DFT results

Calculations on the O–Ga complex (O_i–Ga_Si) in 4H-silicon carbide (4H polytype, charge 0, Cs symmetry, local vibrational mode: the 2nd highest of 2, mostly of atoms other than the defect's O) with r²SCAN yield a harmonic wavenumber shift on replacing ¹²C with ¹³C at a neighboring site 1.36 Å from the defect O atom of -30.1 cm⁻¹.